compound & symmetry & case & method & remark & result & expt. \\
\hline
In4AsPSb2 & I-4 & +2.25% shear strain between [001] and [110] & DFT-r2SCAN & - & strain-induced change in total energy 1.733 meV atom⁻¹; σ_shear 0.798 GPa & - \\
MnTiF6 & R-3 & - & DFT-PBEsol & doubtful & direction-averaged hole mass mh (harmonic mean) 1.567 m0 & - \\
K5AgO2Se & P4/mmm & -2% uniaxial strain along [001] & HISS & - & electron band mass 1.09 m0 & - \\
CoAl7 intermetallic & Fm-3m, no. 225 & - & SevenNet-0 (machine-learned potential) & - & V/N 15 Å³/atom & - \\
H-type lanthanum pyrosilicate & - & under uniaxial strain of -1.6% in the [010] direction & DFT-r2SCAN & - & lowest zone-centre optic mode frequency (negative when imaginary) 52.54 cm^-1; average ε∞ 3.477; mean long-wavelength refractive index 1.865 & unstrained La2Si2O7 (phase not stated): refractive index 1.752 (at 589 nm, least principal value) \\
Ni9AuBi2 intermetallic & P4/mmm, no. 123 & - & SevenNet-l3i5 (machine-learned potential) & - & ΔHf 0.1 eV per atom & - \\
α-sodium monouranate & - & strained +3% in shear between [010] and [100] & r²SCAN+D4 & - & direction-averaged hole mass mh (harmonic mean) 3.331 m0 & - \\
W4Mo3 & I4/mmm & - & DFT-r2SCAN & - & V/N 16 Å³/atom & - \\
Al2Se5 & C2/m & at 1.5 GPa & r²SCAN+rVV10 & - & direction-averaged hole mass mh (harmonic mean) 0.771 m0 & - \\
Cr2Te2ClI & Pmm2 & - & DFT-HSE06 & - & largest local magnetic moment (spin contribution) 3.301 μ_B & - \\
gold gallium telluride (Au3GaTe4) & I-42m, no. 121 & - & WC & - & D(E) averaged from about 0.2 eV below to about 0.2 eV above EF 0.547 states/eV per atom & - \\
SrNbO3 & P63mc & at 15 GPa & DFT-HSE06 & doubtful & calculated band gap Eg 1.1 eV & - \\
Mo2Co3 intermetallic & R-3m, no. 166 & - & DFT-r2SCAN & - & V/N 13 Å³/atom & - \\
strontium zirconium tantalum oxide (Sr2ZrTaO6) & I4/m, no. 87 & - & SevenNet-0 (machine-learned potential) & - & ΔHf -3.1 eV per atom & - \\
Sn2Ge2SSe3 & I4/mmm & at 2 GPa & GAM & - & calculated band gap Eg 0.0 eV & - \\
Cu2PbSe2Te & Imm2, no. 44 & - & r²SCAN-L & - & D(E) averaged from about 0.2 eV below to about 0.2 eV above EF 0.650 states/eV per atom & - \\
Mn2Rh3Ge & P-3m1 & at 3 GPa & PBEsol+DMFT & - & largest lasting magnetic moment of any d shell in the paramagnetic regime 3.857 μ_B; largest equal-time local magnetic moment of any d shell 3.971 μ_B & - \\
Cr3Co13 intermetallic & Amm2, no. 38 & - & PET-OMat-S (machine-learned potential) & - & bulk modulus K 142 GPa & - \\
AgNi8In3 intermetallic & R3m, no. 160 & +1% (10-10) biaxial strain & DFT-PBEsol & - & calculated band gap Eg 0.0 eV & - \\
manganese palladium phosphide (MnPdP) & P-62m, no. 189 & - & HSE12s & not the ground state & V/N 15 Å³/atom & - \\
ordered In0.6Al0.4Sb0.6As0.4 & Cm, no. 8 & at 0.5 GPa & DFT-HSE06 & - & calculated band gap Eg 0.9 eV & - \\
TiAg2Al & P4/mmm & - & HSE12 & - & magnetic moment 0.3 Bohr magnetons per atom & - \\
ordered SnS0.5Se1.5 & Pmn21, no. 31 & - & rev-vdW-DF2 & doubtful & direction-averaged hole mass mh (harmonic mean) 1.023 m0 & - \\
RuI3 & P-31m & - & PBEsol+SOC & - & magnetic moment 0.0 Bohr magnetons per atom & - \\